{"compound": "FeNiRh4Al2", "space_group": "P4/mmm, no. 123", "system": "(100) slab, top layer FeRh2Al, then NiRh2Al", "method": "r2SCAN meta-GGA", "workfunction [eV]": 4.74}
{"compound": "CaMgNi4", "space_group": "F-43m", "system": "(100) surface, ending in half a plane of Ni over Mg", "method": "r2SCAN meta-GGA", "workfunction [eV]": 4.07}
{"compound": "LaScSi", "space_group": "I4/mmm, no. 139", "system": "(101) slab, top layer La, then Si", "method": "r2SCAN meta-GGA", "workfunction [eV]": 2.48}
{"compound": "La2Te5", "space_group": "Cmcm, no. 63", "system": "(010) slab, top layer 2 Te, then La", "method": "r²SCAN+rVV10", "workfunction [eV]": 5.24}
{"compound": "Ba3LaTe4", "space_group": "Cmmm, no. 65", "system": "(110) slab, top layer a half layer of Ba, then 2 Te", "method": "r²SCAN+rVV10", "workfunction [eV]": 2.29}
{"compound": "Sc8Ru2Ga", "space_group": "Imm2, no. 44", "system": "(010) slab, top layer Sc2Ga, then Sc", "method": "r2SCAN meta-GGA", "workfunction [eV]": 3.72}
{"compound": "BaSr2Ga4", "space_group": "Immm, no. 71", "system": "(013) slab, top layer a half layer of Ba, then Ga", "method": "r2SCAN meta-GGA", "workfunction [eV]": 2.97}
{"compound": "Ti3AlN", "space_group": "Pm-3m", "system": "(111) surface, ending in N over Ti3Al", "method": "r2SCAN meta-GGA", "workfunction [eV]": 4.92}
{"compound": "Ta4C3", "space_group": "R3m", "system": "(10-11) surface, ending in Ta over C, Ta, Ta and C", "method": "r2SCAN meta-GGA", "workfunction [eV]": 3.95}
{"compound": "full-Heusler Ni2ZrIn", "system": "(100) slab, top layer ZrIn, then 2 Ni", "method": "r2SCAN meta-GGA", "workfunction [eV]": 3.98}
{"compound": "Ba6Ga5O", "space_group": "R-3c, no. 167", "system": "(0001) slab, top layer Ga, then 3 Ba", "method": "r2SCAN meta-GGA", "workfunction [eV]": 2.74}
{"compound": "A15 V3Al", "system": "(100) slab, top layer V, then V2Al", "method": "r2SCAN meta-GGA", "workfunction [eV]": 3.71}
{"compound": "Ca2Au3GaAl4", "space_group": "P-4m2, no. 115", "system": "(100) slab, top layer CaAu2Al2, then CaAuGaAl2", "method": "r2SCAN meta-GGA", "workfunction [eV]": 4.00}
{"compound": "Hf6InN", "space_group": "R-3", "system": "(10-11) surface, ending in half a plane of In over Hf", "method": "r2SCAN meta-GGA", "workfunction [eV]": 3.77}
{"compound": "AlB2-type scandium diboride", "space_group": "P6/mmm, no. 191", "system": "(0001) slab, top layer Sc, then 2 B", "method": "r2SCAN meta-GGA", "workfunction [eV]": 3.97, "expt.": "ScB2 (P6/mmm): work function 2.9 eV (298 K)"}
{"compound": "BiPdSe", "space_group": "P213", "system": "(100) surface, ending in BiSe over Pd", "method": "r2SCAN meta-GGA", "workfunction [eV]": 4.58}